Calculated properties

Si3N4 in P63/m, hexagonal, P = 20 GPa, initial space group P63/m by PBE → enthalpy difference with respect to the I-43d structure 2.12 meV/atom